First-principles data

Formula  Space group  Method  Shortest Ir–S bond length [Å]  Shortest La–S bond length [Å]
La2IrS5  Pbam  DFT (r2SCAN)  2.40  2.84